{"formula": "rock-salt GaN", "sg": "Fm-3m", "xc": "HSE06@PBE", "theoretical band gap Eg [eV]": 1.43, "experiment": "GaN (P63mc): band gap 3.39 eV (300 K)"}